- Al$_4$IrPd$_3$ [#146], neutral V$_{Ir}$, supercell of 32 atoms: HSE06 hybrid DFT DOS near E$_F$ (about ±0.4 eV) 0.310 states/eV per atom
- CoC$_4$N$_2$H$_8$O$_4$ [#12]: r²SCAN+rVV10 E$_f$ -0.63 eV atom⁻¹